DFT results

At the hybrid DFT (HSE06) level, monoclinic ReBrCl6 [C2/c] shows a theoretical band gap of 1.21 eV.

According to DFT (r2SCAN), Ba2ZrTiS6 [R-3m] has a theoretical band gap of 0.17 eV.